According to HISS, B on Si's site with added H near the interface of nitrided SiO2 on 4H-SiC(11-20) (site 1.9 Å into 4H-SiC from slab interface 1) (remark: one site in one model; one charge is only metastable; the same calculation in HSE06 missed its lab check) has a transition level above valence band of 4H-SiC (+2/+1) of -0.32 eV and a transition level above valence band of 4H-SiC (0/-1) of 4.10 eV.